Q: What does PBE+D3(BJ) give for an antimony dopant on a platinum site (next to 2 Se and 4 Te) in monoclinic ordered PtS0.2SeTe0.8 (Cm) (dopant: Sb, 20%)?
A: The density of states within about 0.4 eV of the Fermi level is 0.349 states/eV per atom.

Q: What does r²SCAN give for a neutral tungsten vacancy in trigonal WN (P3m1) (36-atom supercell)?
A: The density of states within about 0.4 eV of the Fermi level is 0.538 states/eV per atom.